PBEsol ΔSCF on r2SCAN+rVV10 geometries gives a surface Ni atom (bonded to 9 Ni, and to N of the adsorbate; 0.1 Å above the adsorbate-free surface's top heavy atom) beside the adsorbed product of the step NH3 → NH2* + H* (NH3 dissociates at a bond to H) on bare Ni(111) slab (1.20 nm⁻² coverage) (remark: the product may have lower forms; about the mean of a spin-split line) a Ni 2p3/2 BE shift from the substrate signal of 0.17 eV.
r2SCAN ΔSCF on r2SCAN+rVV10 geometries predicts that a Ni atom (in C3NiO3; bonded to 3 C, and to O of the surface) of the adsorbed product of the step Ni(CO)4 → Ni(CO)3* + CO on α-cristobalite SiO2(101) with 4.9 single silanols per nm² (coverage 0.61 per nm²) (remark: not checked against measurements; the product may have lower forms; less sure for a transition metal in a compound) has a shift in Ni 2p3/2 core ionisation energy relative to nickel attached to 4 C in Ni(CO)4 gas of -1.63 eV, an initial-state contribution to the Ni 2p3/2 core-level shift relative to Ni bonded to 4 C in gas-phase Ni(CO)4 of -1.16 eV and a final-state contribution to the Ni 2p3/2 core-level shift relative to Ni bonded to 4 C in gas-phase Ni(CO)4 of -0.47 eV.